Q: What does HSE give for the neutral V_{Al} defect (site 1 of 3) in Al4 Ca2 Cu1 Pt3 [No. 115] (simulation box of 30 atoms)?
A: The mean density of states in a window of roughly ±0.4 eV centred on EF is 0.377 states/eV per atom.

Task: estimate the HSE result for the Mn_{Co} defect (site 2 of 3) in Co5 Cu2 Ru1 [No. 187] (20% Mn doping).
Answer: mean density of states in a window of roughly ±0.4 eV centred on EF 0.396 states/eV per atom, spin polarization near EF -32.38 %, total spin magnetic moment of the cell 11.86 μB and maximum local spin moment 3.584 μB

Task: estimate the r²SCAN result for the Au_{Cu} defect in Ag1 Co2 Cu1 [No. 139] (site fraction 1/9).
Answer: mean density of states in a window of roughly ±0.4 eV centred on EF 0.594 states/eV per atom, spin polarization near EF -55.89 %, total spin magnetic moment of the cell 33.33 μB and maximum local spin moment 1.965 μB

Q: What does GGA-PBEsol give for the neutral Al_{Mg} defect in Al3 Ir1 Mg2 [No. 194] (simulation box of 36 atoms)?
A: The mean density of states in a window of roughly ±0.4 eV centred on EF is 0.390 states/eV per atom.

Task: estimate the SCAN+rVV10 result for the Y_{Mo} defect (12-fold site) in B2 Mo3 [No. 127] (16.7% Y doping).
Answer: mean density of states in a window of roughly ±0.4 eV centred on EF 0.466 states/eV per atom

Q: What does MS1 give for ordered Sn₀.₅Ge₀.₁₈₇₅Si₀.₃₁₂₅ [No. 6]?
A: The mean density of states in a window of roughly ±0.4 eV centred on EF is 0.086 states/eV per atom.

Task: estimate the optB86b-vdW result for the Ge_{C} defect in C1 Sc2 [No. 164] (5.56% Ge doping).
Answer: mean density of states in a window of roughly ±0.4 eV centred on EF 0.866 states/eV per atom

Task: estimate the r²SCAN result for the neutral Co_{Ga} defect in Co1 Ga1 Ru1 Ta1 [No. 216] (simulation box of 32 atoms).
Answer: mean density of states in a window of roughly ±0.4 eV centred on EF 0.358 states/eV per atom, spin polarization near EF 83.07 %, total spin magnetic moment of the cell 10 μB and maximum local spin moment 2.070 μB

Q: What does HSE give for A15 Nb3Ga [Pm-3n]?
A: The mean density of states in a window of roughly ±0.4 eV centred on EF is 1.009 states/eV per atom.

Q: What does LDA give for Mg substituting for Cu (site 2 of 2) in famatinite Cu3SbS4 [I-42m] (1 in 12)?
A: The mean density of states in a window of roughly ±0.4 eV centred on EF is 0.318 states/eV per atom.

Task: estimate the GGA-PBEsol result for the Bi_{Ru} defect in Ca1 O6 Ru1 Sr2 [No. 14] (site fraction 1/4).
Answer: mean density of states in a window of roughly ±0.4 eV centred on EF 0.335 states/eV per atom, spin polarization near EF 63.62 %, total spin magnetic moment of the cell 4.998 μB and maximum local spin moment 0.903 μB

Q: What does r²SCAN give for the Pt_{Al} defect in Heusler NbRu₂Al (site fraction 1/8)?
A: The mean density of states in a window of roughly ±0.4 eV centred on EF is 0.349 states/eV per atom.

Q: What does GGA-PBEsol give for a neutral Ca-on-Pd antisite in Ca2PdIn [P4/mmm] (32-atom cell)?
A: The mean density of states in a window of roughly ±0.4 eV centred on EF is 0.571 states/eV per atom.

Task: estimate the BEEF-vdW result for the neutral V_{Mg} defect in Mg1 N1 Zr3 [No. 221] (simulation box of 35 atoms).
Answer: mean density of states in a window of roughly ±0.4 eV centred on EF 0.646 states/eV per atom

Task: estimate the HSE result for the neutral Si_{Ni} defect (13-fold site) in Ni2 Si1 [No. 59] (simulation box of 36 atoms).
Answer: mean density of states in a window of roughly ±0.4 eV centred on EF 0.220 states/eV per atom

Task: estimate the GGA-PBEsol result for the As_{Si} defect (4-fold site) in Ru1 Si3 Th1 [No. 107] (site fraction 1/15).
Answer: mean density of states in a window of roughly ±0.4 eV centred on EF 0.406 states/eV per atom

Task: estimate the GFN1-xTB (tight binding) result for Nb2 S8 Ta1 W1 [No. 44].
Answer: mean density of states in a window of roughly ±0.4 eV centred on EF 0.700 states/eV per atom

Task: estimate the GGA-PBEsol result for the W_{Sr} defect (site 1 of 2) in Li1 O9 Ru2 Sr3 [No. 147] (site fraction 1/9).
Answer: mean density of states in a window of roughly ±0.4 eV centred on EF 0.502 states/eV per atom

Task: estimate the HSE result for the S_{N} defect in Ti₂ZnN MAX phase (site fraction 1/8).
Answer: mean density of states in a window of roughly ±0.4 eV centred on EF 0.395 states/eV per atom

Task: estimate the HSE result for the Cd_{Ag} defect (site 3 of 3) in Ag2 Cu1 [No. 12] (site fraction 1/24).
Answer: mean density of states in a window of roughly ±0.4 eV centred on EF 0.235 states/eV per atom

Task: estimate the GGA-PBEsol result for a neutral Pt vacancy (site 3 of 7) in Pt11In5 [P2/m] (32-atom cell).
Answer: mean density of states in a window of roughly ±0.4 eV centred on EF 0.433 states/eV per atom

Q: What does HSE give for a neutral Sr-on-Ca antisite in Sr2CaAu2 [P4/mbm] (40-atom cell)?
A: The mean density of states in a window of roughly ±0.4 eV centred on EF is 0.495 states/eV per atom.

Q: What does GGA-PBEsol give for the neutral Sbᵢ defect in La5 Sb6 Y1 [No. 12] (simulation box of 36 atoms)?
A: The mean density of states in a window of roughly ±0.4 eV centred on EF is 0.263 states/eV per atom.

Q: What does SCAN+rVV10 give for the Ag_{Au} defect (next to 2 Si) in Au3 Ba2 Si1 [No. 25] (site fraction 1/12)?
A: The mean density of states in a window of roughly ±0.4 eV centred on EF is 0.526 states/eV per atom.